compound & symmetry & system & functional & theoretical energy band gap [eV] \\
\hline
β-germanium(IV) nitride & P6$_3$/m & - & PBEsol+D3(BJ) & 1.84 \\
In2GaAlAs3P & Cm & -1.2% biaxial strain in the (001) plane & PBE0@PBE & 1.91 \\
SnPt2Se6 & P-3m1 & on the lattice of SnPt2S6 & optB88-vdW & 0.00 \\
CoPd$_2$RuSi$_8$ & P2/m & at 2.5 GPa & GGA-PBE & 0.00 \\